DFT results

1T-nickel ditelluride (space group #164) by LDA -> density of states within about 0.2 eV of the Fermi energy 0.508 states/eV per atom, mean magnitude of the group velocity on the Fermi surface 6.316 10⁵ m/s
SnCu3 (space group #194) by GGA-PBEsol (remark: doubtful) -> density of states within about 0.2 eV of the Fermi energy 0.289 states/eV per atom